First-principles data

formula, symmetry, functional, remark, enthalpy of mixing ΔH_mix from the P-42m end members SnGeSi₆ and SnGePb₆ [meV per atom]
SnGePb₃Si₃, "Cm, No. 8", WC, doubtful: it includes the strain energy of another functional's geometry, 148.1